HISS run on indium gallium zinc oxide in P2/m, no. 10, tungsten dopant on an indium site neighboring interstitial hydrogen, cation-ordered structure, In site coordinated by 6 O, average distance 2.19 Å, total magnetic moment 1 μB for q = +3 and 2 μB for q = +2 (remark: the pair isn't bound at some charges; such values missed their lab check) finished: vertical emission energy for radiative capture of an electron by the defect in charge state +3 = 0.19 eV, vertical excitation energy from the defect level to the CBM, initial charge state +2 = 2.22 eV, vertical photoluminescence energy for hole capture at charge +2 = 1.82 eV, vertical optical transition energy for hole ionization at q = +3 = 3.85 eV
LAK on r2SCAN geometries run on amorphous In-Ga-Zn oxide (In:Ga:Zn = 3:1:2), O atom (bonded to 3 In at 2.04 to 2.19 Å), defect-free, quenched sample 7 (remark: such values missed their lab check; a learned potential made the glass) finished: ¹⁷O quadrupole coupling C_Q (eQV_zz/h) = 2.29 MHz
B2GP-PLYP-D3(BJ)//ωB97X-D3(BJ) run on dissociation of an isolated GaHF2 molecule into GaF2 and H⁻ upon capture of a free electron (remark: not checked against measurements) finished: thermodynamic threshold energy at 0 K = 2.82 eV
CCSD(T)//PBE0-D3(BJ) run on gas-phase reaction PH2(OiPr) → PH3 + Me2CO (remark: not checked against measurements) finished: reaction enthalpy ΔH_r at T = 298 K = 43.9 kJ/mol
r2SCAN+rVV10 run on hydroxylated (0001) surface of wurtzite ZnO with 5.6 bridging OH groups per nm², gain peak (mostly the umbrella of CH3 bonded to Si) in the infrared difference spectrum (after less before, reacting groups only, field normal to the surface, 20 cm-1 line width) of the step O-H* + SiMe3(NMe2) → O-SiMe3* + HNMe2, 1.1 nm² surface cell (remark: not checked against measurements; the slab has an unscreened polarization field; the product may have lower forms) finished: IR intensity gain per cell, expressed as a single line of equal peak height = 17 km/mol
r2SCAN+rVV10 run on polar o-phase (Pca21) HfO2 (001) film with 4 layers of metal ions and vacuum on both sides, polar axis along c, 2 H2O adsorbed on each surface and 1 H⁺ transferred from the positive to the negative surface per 26 Å² cell (remark: not checked against measurements) finished: average metal–oxygen bond distance for O bonded to 2 cations at the positively poled surface = 2.01 Å, average Bader charge on O atoms bonded to 2 cations at the positively polarized surface = -1.30 e, ⟨d(M–OH)⟩ for μ_2-OH on the P+ face = 2.16 Å, mean Bader charge on OH bonded to 2 cations at the positive polar face = -0.68 e
transition-state theory on HSE06-D3(BJ)//r2SCAN+rVV10 run on amorphous MoO3, OH coverage 4.1 nm⁻² (native MoOx model), reaction C2H5O* → C2H4O + H* at a full inhibitor layer of ethanol (bound by EtOH + OH* → C2H5O* + H2O; 3.4 per nm²), surface cell area 1.46 nm² (remark: r2SCAN+rVV10 missed its lab check on layers' densities and losses; an upper limit; from a constrained structure, not a true saddle; one patch of a glass that a learned potential made; the loss may only thin the layer; with estimated vibrations) finished: log10 of the site-normalized net reaction rate in s⁻¹ at 150 °C, with competing channels neglected = -0.6, log10 of the site-normalized net reaction rate in s⁻¹ at 250 °C, with competing channels neglected = 2.1, log10 of the site-normalized net reaction rate in s⁻¹ at 350 °C, with competing channels neglected = 3.9, log10 of the site-normalized net reaction rate in s⁻¹ at 450 °C, with competing channels neglected = 5.3
r2SCAN on r2SCAN+rVV10 geometries run on amorphous porous organosilicate (SiCOH) with a 2:3 molar ratio of methyl groups to silicon (Si27C18O45H54 structural model), reaction Si-O + HCl → Si-Cl + H-O of one molecule with one Si-O bond, one bond chosen as representative, 1.62 Å long, coordination 3 O + 1 C at the attacked Si and 2 Si at the leaving O, angle at that O 141° (remark: not checked against measurements; the glass is a bond-switching model) finished: ΔE(free molecule + empty glass → pre-reaction complex) = -0.22 eV
PBEsol + Boltzmann transport with a constant mean free path run on Ni3Mg2P in R-3m, no. 166, crystal structure from r2SCAN (remark: the same calculation in r2SCAN missed its lab check; so anisotropic that a polycrystal's value can lie far from the mean) finished: 295 K Hall concentration (unsigned, from the mean Hall coefficient) = 1.89 ×10²² cm⁻³, Hall mobility μ_H at 295 K per nanometer of mean free path = 3.20 cm2/V·s
DFT (r2SCAN) run on amorphous In-Ga-Zn oxide (In:Ga:Zn = 1:2:1), O vacancy (charge +1; the missing O was bonded to 1 In, 1 Ga and 1 Zn; nearest metals Ga at 1.9 Å, In at 2.1 Å, Zn at 2.1 Å, Zn at 3.4 Å and Ga at 3.5 Å) (remark: not checked against measurements; a learned potential made the glass; this form is never the stable one in HSE06) finished: standard deviation of the full EPR spectrum due to In, Ga and H hyperfine splittings = 131.0 mT, RMS field spread σ_B of the whole In, Ga and H EPR hyperfine pattern about its center of gravity (largest single-nucleus contribution excluded) = 36.5 mT, PR_spin (fraction of cell, ≈170 atoms) = 0.056
rev-vdW-DF2//r2SCAN+rVV10 run on F2 on 4H-polytype SiC(0001) whose top Si atoms each carry one OH, coverage 1.02 per nm², reacted: split into F (on Si) and HF (with H from the surface, unbound), 1 F-F bond opened (remark: not checked against measurements; an idealized termination; other products may be lower) finished: adsorption energy of the reacted state relative to the gas-phase molecule (negative if exothermic) = -3.87 eV
rev-vdW-DF2 run on CHNH adsorbed on the Si/Ti termination of Ti5Si3(0001) (remark: the program warned about an electronic state) finished: minimum bond length from adsorbed-species carbon to surface silicon = 1.93 Å, minimum bond length from adsorbed-species carbon to surface titanium = 2.23 Å, minimum bond length from adsorbed-species nitrogen to surface titanium = 2.13 Å, d_C–H of the adsorbed species = 1.10 Å, d_C–N of the adsorbed species = 1.42 Å, d_N–H of the adsorbed species = 1.03 Å
r2SCAN+rVV10 run on CoCl2(10-14), top Co atom (originally bonded to 5 Cl) carrying 2 CH3CN, 1.49 nm² cell finished: QTAIM charge of the Co atom = 1.32 e, combined Bader charge of the ligands = 0.10 e, Co atom outward displacement = 0.30 Å, shortest Co-surface bond distance, d_min = 2.36 Å, remaining back-bond count of the Co atom to the surface = 4
transition-state theory on HSE06-D3(BJ)//r2SCAN+rVV10 run on methylated amorphous SiO2 (a model of SiOCH), with 2.8 Si-CH3 and 1.4 OH per nm², bis(ethylcyclopentadienyl)ruthenium adsorbed on a full inhibitor layer of octylphosphonic acid (bound by OctPO3H2 + OH* → PC8H18O3* + H2O; 0.7 per nm²), 1.45 nm² cell, gas at 10 Pa (remark: not checked against measurements; one patch of a glass that a learned potential made; the slab may have a lower form; with estimated vibrations) finished: log₁₀ of the equilibrium fractional surface coverage of the undissociated molecule at 250 °C, reactions excluded = -5.5
RPBE ΔSCF on r2SCAN+rVV10 geometries run on pristine NiAl(110), surface Ni atom (bonded to 6 Al and 4 Ni, and to Cl of the adsorbate; 0.1 Å below the adsorbate-free surface's top heavy atom; one of 2 alike) beside adsorbed atomic Cl, θ = 1.08 nm⁻² (remark: its lab check passed, but had no case like this) finished: Ni 2p3/2 core-electron binding energy (CEBE) from E_F on a scale anchored to one measured line = 852.43 eV, Ni 2p3/2 binding energy shift relative to the substrate peak = -0.45 eV
B3LYP-D4/C-PCM with no outer waters run on [Pt(C2H4NO2)(H2O)2]⁺ cation in water, square planar, singlet, ligand bound by 1 amine N and 1 carboxyl O; ligand, in any protonation state: glycinate finished: distance from the Pt center to the coordinated carboxyl oxygen = 1.994 Å, length of the bond between Pt and the amine N of the ligand = 2.020 Å, shortest bond distance between platinum and an aqua ligand = 2.078 Å, maximum Pt–O(water) bond length = 2.094 Å
RPBE run on In_2 on clean tetragonal W2N(001) (β-Mo2N structure), best structure from the search, no reaction with the substrate (remark: the same calculation in r2SCAN+rVV10 missed its lab check; the surface is metastable, as it has a lower form) finished: energy per atom to break the cluster up completely into isolated adatoms on the surface = -0.11 eV, ΔE for detaching one adatom to infinite separation on the surface = -0.21 eV, E_b = (E_slab + n E_atom − E_cluster/slab)/n = 2.40 eV
ωB97M-V//ωB97X-D3(BJ) run on reaction CoH2⁺(g, rearranged) → CoH(g) + H⁺(g) (remark: not checked against measurements) finished: energy of dissociation at 0 K = 8.48 eV
transition-state theory on ωB97M-V//PBE0-D3(BJ) run on gas-phase reaction ReO3Me + H2O → ReO3(OH) + CH4 (remark: not checked against measurements; the barrier from the reactants' complex may be much higher) finished: log10 of the pseudo-first-order rate constant in s⁻¹ at 100 Pa of co-reactant and 200 °C = -15.0, log10 of the pseudo-first-order rate constant in s⁻¹ at 100 Pa of co-reactant and 300 °C = -11.9, log10 of the pseudo-first-order rate constant in s⁻¹ at 100 Pa of co-reactant and 400 °C = -9.7
optB88-vdW//rev-vdW-DF2 run on CuAl2 in I4/mcm, (211) surface, outer planes as cut: Cu/Al/Al/Al at depths of 0.0/0.2/0.5/0.7 Å, axes: 6.0 × 6.0 × 4.9 Å (remark: not checked against measurements) finished: surface energy per unit area = 1.18 J m⁻²
RPBE run on Co in Fm-3m, Mg on Co's site (remark: this method missed its lab check) finished: trace of the relaxation volume tensor = 5.6 Å³, biaxial strain coefficient of the formation energy, (111) plane, tensile strain positive = -96 meV/%, dE_f/dε (uniaxial stress ∥ [100], tensile ε > 0) = -18 meV/%
ωB97M-V//ωB97X-D3(BJ) run on reaction AlCl2(OH2)(g) + e⁻ → AlCl2⁻(g) + H2O⁺(g) + e⁻ (remark: not checked against measurements) finished: thermodynamic threshold energy at 0 K = 10.85 eV
PBE0-D3(BJ)//ωB97X-D3(BJ) run on gaseous BMeI, name: iodo(methyl)boron finished: adiabatic IP = 6.58 eV
rev-vdW-DF2 run on Ag in place of one Si atom 5.1 Å below the Si-terminated PtSi(011) surface, axes b < a < c (remark: this method missed its lab check on pure metals) finished: reaction energy ΔE for host + Ag(s) → Ag-substituted host + Si(s) = 1.18 eV